First-principles data

Task: estimate the r2SCAN meta-GGA result for an In atom (bonded to 6 O; 3.76 Å from the defect) (the higher in shift of 2 such) at an O vacancy holding one H (charge +1; as H on metal; the missing O was bonded to 1 In and 3 Zn; nearest metals Zn at 1.9 Å, Zn at 2.3 Å, In at 2.6 Å, Zn at 2.9 Å and Ga at 3.2 Å) in amorphous InGaZnO4 quenched at 270 K/ps (remark: not checked against measurements; a learned potential made the glass; includes a lasting rearrangement of the glass; without the cell's charged background, about 0.2 eV higher per unit of positive charge; with the core hole its sign may differ).
Answer: initial-state chemical shift of the In 1s binding energy from its mean in the defect-free film -0.09 eV and initial-state In 1s core-level shift (CLS) from the same atom's binding energy in the pristine structure 0.24 eV

Task: estimate the r2SCAN meta-GGA result for an In atom (neighbours O at 2.13, 2.16, 2.19, 2.22 and 2.24 Å; H at 1.94 Å; nearest metal In at 3.18 Å; 1.94 Å from the defect) at an O vacancy holding two H (charge 0; as two H on metals; the missing O was bonded to 3 In and 1 Zn; nearest metals In at 2.1 Å, In at 2.2 Å, Zn at 2.3 Å, In at 3.1 Å and In at 3.2 Å) in amorphous phase of In-Ga-Zn-O with 10:1:1 cation stoichiometry (remark: not checked against measurements; a learned potential made the glass; with the core hole its sign may differ).
Answer: initial-state chemical shift of the In 1s binding energy from its mean in the defect-free film -0.11 eV and initial-state In 1s core-level shift (CLS) from the same atom's binding energy in the pristine structure 0.05 eV